Formula  Symmetry  Case  Theory  Result
Sr<sub>3</sub>P<sub>2</sub> (strontium phosphide)  P-3m1  (10-10) facet, 13.2 Å film  WC  work function 3.5 eV
Nb4Pd7Pt5  Cm  -  optB88-vdW  density of states within about 0.4 eV of the Fermi level 0.557 states/eV per atom